Calculated properties

Task: estimate the r²SCAN with HSE06 band edges result for a P<sub>O</sub> center in MgO (magnesium oxide) (space group Fm-3m) (remark: such peaks were too low in GaN; this method missed its lab check on levels).
Answer: emission peak if radiative (hole capture at charge -1) 2.36 eV

Task: estimate the r²SCAN with semicore states result for an O atom (bonded to 3 In and 1 Zn at 2.07 to 2.20 Å) in amorphous ternary oxide containing indium and zinc in a mole ratio of 1 to 5 (quenched structure 2, no defects) (remark: such values missed their lab check; a learned potential made the glass).
Answer: quadrupole coupling C_Q of ¹⁷O 2.76 MHz

Task: estimate the ωB97M-V//r²SCAN+rVV10 result for Mo(CO)6 adsorbed on a full inhibitor layer of butylphosphonic acid (bound by BuPO3H2 + OH* → PC4H10O3* + H2O; 5.4 per nm²), less one molecule per cell, on amorphous Al2O3 with 7.2 OH per nm² (1.11 nm² cell) (remark: not checked against measurements; one patch of a glass that a learned potential made; the reference layer relaxed to a lower form; the slab has a lower form).
Answer: molecular adsorption energy (negative if bound) -0.71 eV

Task: estimate the transition-state theory on r²SCAN+rVV10 with PBEsol's prefactor result for a single Ru adatom at a B step of stepped Ru(0001) (triangular microfacet, every third step-edge site being W) (remark: this method missed its lab check on barriers; the program warned about an electronic state; the slab's magnetism may be an artefact; the added element's arrangement is assumed).
Answer: rate per path of hopping along the step's foot (25 °C) 16 s⁻¹, rate per path of hopping along the step's foot (100 °C) 2700 s⁻¹, rate per path of hopping along the step's foot (250 °C) 910000 s⁻¹ and rate per path of hopping along the step's foot (400 °C) 2.3e+07 s⁻¹

Q: What does r²SCAN+rVV10 give for a surface Rh atom (bonded to 9 Rh, and to S of the adsorbate; 0.1 Å above the adsorbate-free surface's top heavy atom; one of 2 alike) beside intact adsorbed BuSH on bare (111)-oriented rhodium surface (1.01 nm⁻² coverage) (remark: at best metastable, as a reacted form is lower)?
A: The shortest bond length Rh-Rh is 2.65 Å, the longest bond length Rh-Rh is 2.76 Å and the bond length Rh-S (to the adsorbate) is 2.25 Å.

Task: estimate the hybrid DFT (HSE06) result for a Si<sub>N</sub>-O<sub>N</sub> pair in β-Si<sub>3</sub>N<sub>4</sub> (lowest-energy structure taken separately for each charge) (remark: the supercell may bias an open shell's anisotropy; a charge isn't stable at this strain; not checked against measurements).
Answer: change in formation energy at +2% biaxial strain in the (001) plane (charge -1, Fermi level at the valence band top) -371 meV

Task: estimate the transition-state theory on rev-vdW-DF2//r²SCAN+rVV10 (no better than guessing on published processes) result for the initial uptake of MoCl5 after the inhibitor dichlorodimethylsilane (100 Pa; a layer with a one-molecule gap in each cell wherever it stays) on bare TiN(100) vs. amorphous SiO<sub>2</sub> (4.1 OH nm⁻²) (under 10 Pa of precursor) (remark: this method missed its lab check on sticking probabilities; first steps on ideal surfaces, not a film's selectivity; one patch of a glass that a learned potential made; the slab has a lower form; this approach missed its lab check on selectivity; uptake on SiO2 may be too low; uptake on TiN(100) may be too high).
Answer: log10 of the uptake rate on TiN(100) over that on SiO2 (250 °C) 2.0, log10 of the uptake rate on TiN(100) over that on SiO2 (400 °C) 2.5 and log10 of the uptake rate on TiN(100) over that on SiO2 (550 °C) 2.8

Q: What does rev-vdW-DF2//r²SCAN+rVV10 give for the ligand transfer F* + SiCl3(CH3) → Cl* + SiFCl2(CH3), which hands Cl to a top Hf atom (originally bonded to 5 F and 3 O) on fluorinated monoclinic HfO2(-111), with 18.3 F per nm² (1.31 nm² cell) (remark: not checked against measurements; the product has a lower form; the starting site has a lower form; the surface is metastable, as it has a lower form)?
A: The reaction energy (from the separated reactants to the separated products) is 0.81 eV and the desorption energy of the gaseous product is 0.84 eV.